TiVCrMn (P4mm) by r2SCAN + spin-orbit coupling → magnetic anisotropy constant -0.15 MJ/m³